[DFT (PBEsol)] diffusion of the Mo self-interstitial along the coincidence interface of tetragonal MoSi2(110) with N-terminated wurtzite AlN(000-1), matched at 4:9 surface cells, rotated by 0.1°, AlN strained by -2.8% and -3.1% (remark: the same calculation in r2SCAN missed its lab check; an idealized interface; the defect's lowest form includes an antisite, and might come apart): activation energy for migration along [-111] = 2.00 eV, migration energy barrier for the in-plane direction perpendicular to [-111] = 2.00 eV, lowest-direction migration energy relative to bulk = 0.77 eV, migration barrier in the easiest direction minus the bulk's, plus the segregation energy = -6.09 eV
[r2SCAN meta-GGA] cubic ScAl intermetallic in No. 221, vacancy-assisted Mn migration, on Al's site, paired with a vacancy of Al (remark: not checked against measurements; the whole cell distorts, so it may depend on the cell's size; an upper bound; activation energies built on it missed their lab check): activation energy for migration in three dimensions = 2.76 eV, highest saddle-point energy for solute jumps, relative to the most stable solute–vacancy pair = 1.41 eV